formula & space group & case & theory & remark & result \\
\hline
diamond cubic Si & Fd-3m & vacancy of Si next to a vacancy of Si, in its lowest form at each charge & DFT-HSE06 & the spin is unsure & ΔE$_{f}$ (q = 0) at a hydrostatic volume change ΔV/V$_{0}$ = -1.5% -285 meV; ΔE$_{f}$ (q = 0) at a hydrostatic volume change ΔV/V$_{0}$ = +1.5% 238 meV; strain-induced change in formation energy of the defect in charge state 0, most favourable orientation, (001) biaxial strain of -2% -1015 meV; strain-induced change in formation energy of the defect in charge state 0, most favourable orientation, (001) biaxial strain of +2% 117 meV; formation enthalpy change of the defect in charge state 0 with uniaxial loading along [110] to -1% strain, preferred orientation -414 meV; formation enthalpy change of the defect in charge state 0 with uniaxial loading along [110] to +1% strain, preferred orientation -1 meV \\
monoclinic hafnia & - & $\mathrm{Si_{Hf}}$, ground-state structure at each charge state q & DFT-HSE06 & not checked against measurements & ΔE$_{f}$ (q = 0) at a hydrostatic volume change ΔV/V$_{0}$ = -1.5% -5 meV; ΔE$_{f}$ (q = 0) at a hydrostatic volume change ΔV/V$_{0}$ = +1.5% -3 meV; formation enthalpy change of the defect in charge state 0 with +2% equibiaxial strain in the (001) plane 61 meV; formation energy relative to the unstrained crystal at -1% strain under [100] uniaxial stress, defect charge 0 32 meV; formation energy relative to the unstrained crystal at +1% strain under [100] uniaxial stress, defect charge 0 -40 meV \\